[r2SCAN+D3(BJ)] C₈H₂F₄O₄ (#12), P = 4.5 GPa: electron effective mass m* = 3.00 m_e
[HSE12s] Zr₂S (#194), P = 10 GPa: calculated Eg = 0.00 eV
[SevenNet-0 (machine-learned potential)] BeMn3Te4 (P-4m2) (remark: not the ground state): wavenumber of the lowest-lying optical phonon at the Brillouin zone centre (negative if imaginary) = 37.36 cm-1
[GGA-PBEsol] SnMg2F6 (P-62m), +1% uniaxial strain along [0001]: energy difference ΔE with respect to the unstrained lattice = 0.174 meV atom⁻¹, uniaxial stress (tension positive) = 0.814 GPa
[TM] K3InH2F4 (C2/m): calculated Eg = 5.12 eV
[GGA-PBEsol] MnCo₂Al (#123): net magnetic moment μ = 1.01 Bohr magnetons per atom [measured: MnCo2Al (B2/L2_1): saturation moment per atom 1 μB]
[GGA-PBEsol] MgZnSnO4 (Cm) (remark: doubtful: two programs disagree under PBEsol): n at 193 nm = 2.148
[r2SCAN+D3(BJ)] SiP₂O₆F₂ (#147): mass per unit volume = 3.027 g/cm^3, mean nearest-neighbour distance = 1.535 Å, lattice parameter a = 4.728 Å, lattice parameter c = 6.349 Å, mean distance between the silicon site and the 6 closest atoms = 1.761 Å